Q: What does HSE06//r2SCAN+rVV10 give for initially bare GaN(10-10), after replacing 2 N by 3 O at 2.0 places per nm² (0.99 nm^2 surface supercell)?
A: The vacuum-level shift ΔE_vac from the unmodified surface, with the slab-interior potential as reference is 1.03 eV.